Computed values

1. In8Co [P-62m], +0.75% biaxial strain in the (0001) plane: MS-B86bl near-Fermi-level density of states (DOS, window half-width ≈ 0.2 eV) 0.440 states/eV per atom
2. ZnTi2N MAX phase, +2% biaxial strain in the (0001) plane, other dimensions held: PBEsol near-Fermi-level density of states (DOS, window half-width ≈ 0.2 eV) 0.487 states/eV per atom, strain energy 11.51 meV/atom, avg. in-plane stress (+ = tension) 7.289 GPa
3. CaIr2In2 [I4/mmm]: r2SCAN near-Fermi-level density of states (DOS, window half-width ≈ 0.2 eV) 0.414 states/eV per atom
4. NbSbTe [P4/nmm], on the lattice of PuSbTe: LDA near-Fermi-level density of states (DOS, window half-width ≈ 0.2 eV) 1.061 states/eV per atom